Task: estimate the DFT-PBE result for tetragonal Si2Bi2O [I4/mmm] (at 3 GPa).
Answer: computed band gap 0.00 eV

Q: What does PET-OMat-S (machine-learned potential) give for rhombohedral Cd4RbP3 [R-3m]?
A: The formation energy is -0.19 eV/atom.

Q: What does Stillinger-Weber (force field) give for orthorhombic Cd4S3Se [Amm2] (+3% uniaxial strain along [010])?
A: The E(ε) − E(0) is 6.586 meV atom⁻¹ and the uniaxial stress σ (positive in tension) is 2.751 GPa.

Task: estimate the DFT (r2SCAN) result for ScGe [Cmcm] (remark: doubtful: it includes the strain energy of another functional's geometry).
Answer: formation energy -0.91 eV/atom

Task: estimate the DFT (LDA) result for monoclinic SnSi5Ge6 [Pm] (+1.6% uniaxial strain along [100], other dimensions held) (remark: doubtful: the gap is so narrow that the bands may be inverted).
Answer: effective mass of electrons 0.14 m_0

Q: What does DFT (LDA) give for ScNi5 [P6/mmm]?
A: The DOS near EF (about ±0.2 eV) is 1.005 states/eV per atom, the spin polarisation in the vicinity of the Fermi level is -32.48 % and the max. atomic spin moment ms is 0.368 Bohr magnetons.

Task: estimate the DFT-PBE result for trigonal Co9PtFeMn [P3m1] (+2% biaxial strain in the (0001) plane, other dimensions held).
Answer: DOS near EF (about ±0.4 eV) 1.267 states/eV per atom, spin polarisation in the vicinity of the Fermi level -56.39 %, max. atomic spin moment ms 3.171 Bohr magnetons and half-trace of the in-plane stress tensor (compression negative) 7.876 GPa

Task: estimate the Stillinger-Weber (force field) result for Hg2SSe [Pmc21].
Answer: volume per atom 26.6 Å^3/atom

Task: estimate the DFT-PBE result for tetragonal TeMoO6 [P4mm].
Answer: minimum optical phonon frequency ω_min at the Γ point (imaginary modes negative) -107.0 cm⁻¹

Q: What does DFT-PBEsol give for orthorhombic Cu2Ni [Immm]?
A: The mean Fermi speed is 4.692 10⁵ m/s.

Task: estimate the DFT-PBEsol result for tetragonal TiZrSr2O6 [I4/m] (+1% uniaxial strain along [001]).
Answer: volume per atom 12.8 Å^3/atom

Task: estimate the DFT (r2SCAN) result for osbornite (TiN) (-0.75% biaxial strain in the (001) plane).
Answer: DOS near EF (about ±0.2 eV) 0.405 states/eV per atom, mean Fermi speed 7.334 10⁵ m/s, E(ε) − E(0) 2.421 meV atom⁻¹ and half-trace of the in-plane stress tensor (compression negative) -5.335 GPa